DFT (PBEsol) predicts that Cu2TlSe2 in I4/mmm has a mass density of 8.040 g/cm³, an average nearest-neighbour interatomic distance of 2.618 Å, a unit-cell parameter a of 3.782 Å, a unit-cell parameter c of 14.13 Å and an avg. NN distance at the Tl site (8 neighbors) of 3.336 Å. As measured, it has a = 3.857, c = 14.038 Å.